formula	case	functional	remark	electron-impact TICS at 200 eV [Å²]	electron-impact TICS at 500 eV [Å²]	electron-impact TICS at 1000 eV [Å²]
gaseous ZnHF	name: fluorohydridozinc	binary-encounter-Bethe (BEB) theory on G0W0 levels//ωB97X-D3(BJ)	not checked against measurements	4.36	3.07	2.04
gaseous SO2	name: sulfur dioxide	binary-encounter-Bethe (BEB) theory on G0W0 levels//ωB97X-D3(BJ)	not checked against measurements	4.78	2.97	1.84
gaseous SiH3F	name: fluorosilane	binary-encounter-Bethe (BEB) theory on G0W0 levels//ωB97X-D3(BJ)	not checked against measurements	4.08	2.47	1.52
gaseous (CF3)2CHOH	name: hexafluoroisopropanol	binary-encounter-Bethe (BEB) theory on G0W0 levels//ωB97X-D3(BJ)	not checked against measurements	12.3	8.19	5.22
gaseous AlF3(C2H4)	name: (ethylene)trifluoroaluminium	binary-encounter-Bethe (BEB) theory on G0W0 levels//ωB97X-D3(BJ)	not checked against measurements	9.10	5.76	3.60
gaseous AlF3(NHMe2)	name: (dimethylamine)trifluoroaluminium	binary-encounter-Bethe (BEB) theory on G0W0 levels//ωB97X-D3(BJ)	not checked against measurements	11.5	7.22	4.50
gaseous AlF3(OMe2)	name: (dimethyl ether)trifluoroaluminium	binary-encounter-Bethe (BEB) theory on G0W0 levels//ωB97X-D3(BJ)	not checked against measurements	11.1	7.01	4.38
gaseous TaF5(NCMe)	name: (acetonitrile)pentafluorotantalum	binary-encounter-Bethe (BEB) theory on G0W0 levels//ωB97X-D3(BJ)	not checked against measurements	14.0	9.03	5.70